| formula | space group | theory | formation energy from the elements [eV/atom] | observed |
|---|---|---|---|---|
| Nb2BaLiO6F | I-4m2 | r²SCAN | -3.08 | - |
| IrSr2P | P2_1/m | r²SCAN+rVV10 | -0.80 | - |
| Pt6PdRh2 | C2/m | r²SCAN | 0.02 | - |
| ZnTlSbCl6 | P312 | r²SCAN+rVV10 | -1.18 | - |
| Al2NbZr | P4/mmm | r²SCAN | -0.40 | - |
| SnGa2Nb5 | Fmmm | r²SCAN | -0.36 | - |
| AuCs3Te | P2_1/m | r²SCAN+rVV10 | -0.86 | - |
| La3Rh2Zn4 | C2/m | r²SCAN | -0.56 | - |
| Sn2MnPbCl8 | P-1 | r²SCAN+U+rVV10 | -1.27 | - |
| CoTl3Na4O8 | R-3m | r²SCAN | -1.23 | - |
| TlGeBr3 | Pnma | r²SCAN+rVV10 | -0.74 | - |
| Pt2PdCuO6 | Cmmm | r²SCAN | -0.66 | - |
| Rb5Te3 | I4/m | r²SCAN+rVV10 | -1.18 | - |
| ZnMg3Sr | P2_1/m | r²SCAN | -0.09 | - |
| RhLa8Sb2 | C2/m | r²SCAN | -0.68 | - |
| CsSb2S4 | P-1 | r²SCAN+rVV10 | -0.65 | - |
| PdCa2H6 | I4/mmm | r²SCAN | -0.57 | - |
| K3BeZr6Cl15 | C2/c | r²SCAN+rVV10 | -2.06 | - |
| Sr3MgSi2O8 | C2/c | r²SCAN | -3.26 | Sr3MgSi2O8 (P21/c): formation enthalpy = -1058.9 kcal/mol (298 K) |
| Ba2Rh2Ga3 | P21/c | r²SCAN | -0.62 | - |
| BaNa4O3 | Cc | r²SCAN | -1.63 | - |
| Ni2Mg3Si3 | Cmcm | r²SCAN | -0.35 | - |
| Ho5Rh3 | P63/mcm | r²SCAN | -0.79 | - |
| SnCaF6 | P312 | r²SCAN | -3.31 | - |